Simulation summary

Calculations on tetragonal lithium indium oxide LiInO2 in I41/amd (+3.6% (001) biaxial strain) with DFT (LDA) yield an E(ε) − E(0) of 19.57 meV/atom and a half-trace of the in-plane stress tensor (compression negative) of 7.650 GPa.
With DFT (PBEsol), we obtain for tetragonal Fe-Co-Ni compound Fe2CoNi2 in I4mm a volume per atom of 10.7 Å3/atom.
Calculations on rhombohedral ordered Sn0.25Si0.25Ge0.5 in R-3m (+1.5% (0001) biaxial strain) with TPSS yield a density of states within about 0.2 eV of the Fermi energy of 0.162 states/eV per atom.
With DFT (LDA), we obtain for monoclinic ordered Sn0.25Si0.75 in Cm a density of states within about 0.4 eV of the Fermi energy of 0.138 states/eV per atom.